We ran PBEsol on VGaO3 (R-3, #148) (remark: without LO-TO splitting) and found that its highest zone-center phonon is 663 cm⁻¹.
We ran r²SCAN on Sr2AgAuO4 (C2/m, #12) (+1% biaxial strain parallel to (100)) (remark: without LO-TO splitting) and found that its highest zone-center phonon is 547 cm⁻¹.
When BiCu2Sn4 (R-3m) is calculated with SevenNet-0 (machine-learned potential) (remark: without LO-TO splitting), the highest zone-center phonon is 134 cm⁻¹.
We ran r²SCAN on SrGaH5 (F-43m, #216) (remark: without LO-TO splitting) and found that its highest zone-center phonon is 1904 cm⁻¹.
When ZrSc7Sn4 (I-42m) is calculated with PBEsol (remark: without LO-TO splitting), the highest zone-center phonon is 268 cm⁻¹.
When RuNO2F6 (Cmmm, #65) (under an applied pressure of 4.5 GPa) is calculated with HSE06+D3(BJ) (remark: without LO-TO splitting), the highest zone-center phonon is 2539 cm⁻¹.
We ran r²SCAN on MoPAs (Cmc21, #36) (remark: without LO-TO splitting) and found that its highest zone-center phonon is 447 cm⁻¹.
We ran optB88-vdW on AuIn2 (Fm-3m, #225) (uniaxial [110] strain of -0.75%) (remark: without LO-TO splitting) and found that its highest zone-center phonon is 118 cm⁻¹.